First-principles data

Experiment gives MgSiO3 (enstatite, Pbca) a band gap of 8.8 eV (300 K, normal-incidence specular reflectance). When CaIrO3-type MgSiO3 is calculated with GW (G0W0 from r2SCAN), the calculated bandgap energy is 8.20 eV. We ran r2SCAN+D3(BJ)-ATM on Bi2STeCl2 in #156 (under uniaxial strain of -1% in the [0001] direction) and found that its calculated bandgap energy is 1.26 eV. We ran mBEEF on ScAl2CNO in #166 and found that its calculated bandgap energy is 0.58 eV. We ran r2SCAN meta-GGA on Au2AgZn in #123 (P = 9 GPa) and found that its calculated bandgap energy is 0.00 eV. When Ru3ZnSiGe in #139 is calculated with vdW-DF-cx, the calculated bandgap energy is 0.00 eV. We ran TASK on MgCu2In2S5 in #8 ((010) biaxial strain, ε = +1.5%) and found that its calculated bandgap energy is 0.81 eV. When SrAg2In in F-43m is calculated with HISS, the calculated bandgap energy is 0.00 eV. When ZrNbTi2N4 in Pmm2 is calculated with HSE06 hybrid DFT, the calculated bandgap energy is 0.00 eV.